Calculated properties

[HISS] an O vacancy with added 2 H near the interface of amorphous SiO2 on amorphous InGaZnO4, 6.3 Å into the amorphous InGaZnO4 from interface 2 (remark: one site in one model; the glass itself may hold the carrier; the passivant doesn't stay bonded at the defect; includes a wider rearrangement of the stack; an unsure charge correction; its depth differs with its charge; the same calculation in HSE06 missed its lab check): defect level (+4/+2) above EV of a-InGaZnO4 = 3.24 eV